Calculated properties

bare Al(111) surface, surface Al atom (bonded to 8 Al, and to O of the adsorbate; 0.2 Å above the adsorbate-free surface's top heavy atom; one of 2 alike) beside intact adsorbed RuO4, θ = 0.91 nm⁻² by RPBE ΔSCF on r²SCAN+rVV10 geometries (remark: its lab check passed, but had no case like this; at best metastable, as a reacted form is lower) → binding energy of the Al 2p3/2 photoemission line (zero at the Fermi level, calibrated using one measured line) 72.74 eV, XPS chemical shift of Al 2p3/2 from the substrate component 0.09 eV